DFT results

rev-vdW-DF2 on r2SCAN+rVV10 geometries gives one triplet O2 molecule in low-density non-crystalline SiO<sub>2</sub> (diffusion bottleneck in a single cell, its center 3.19 Å from the closest atom of the guest-free glass, closest contact d(O···O) = 3.19 Å) (remark: not checked against measurements; the glass is a bond-switching model; the search can miss sites where the gas takes an electron or reacts; what the saddle joins is unconfirmed; the top is approximate, as no saddle converged) a gas permeation barrier, taken as the maximum insertion energy along the easiest path through the glass with respect to the free gas of -0.14 eV and a diffusion activation energy E<sub>D</sub> (maximum along the most favourable pathway through the glass, measured from the most stable site) of 0.10 eV.